Q: What does HSE06 on r2SCAN geometries give for a Zn atom (bonded to 4 O at 1.93 to 2.00 Å) in underdense amorphous InGaZnO4 of density 5.53 g/cm³ (defect-free quenched configuration #1) (remark: such values missed their lab check; a learned potential made the glass)?
A: The ⁶⁷Zn quadrupole coupling constant (C_Q) is -16.4 MHz.